First-principles data

Task: estimate the PBEsol ΔSCF on r2SCAN+rVV10 geometries result for a surface Zn atom (bonded to 4 O; 1.6 Å below the adsorbate-free surface's top heavy atom) beside the adsorbed product of the step Ta(NMe2)5 → Ta(NMe2)4* + NMe2* on bare amorphous InGaZnO4 (coverage 0.86 per nm²) (remark: its lab check passed, but had no case like this; one small patch, and a learned potential made the glass; the product may have lower forms).
Answer: Zn 2p3/2 relative binding energy (substrate line set to zero) -0.07 eV